First-principles data

Q: What does rev-vdW-DF2 give for CO adsorbed on the bare (111) facet of Ag (adsorbed as the whole molecule, 0.87 per square nanometre)?
A: The length of the shortest adsorbate-to-surface C-Ag bond is 2.14 Å.